When a lone Ta atom adsorbed on Ru(0001) with both in-plane lattice constants expanded by 1.5% is calculated with RPBE (remark: not checked against measurements), the lowest hopping diffusion barrier is 0.498 eV.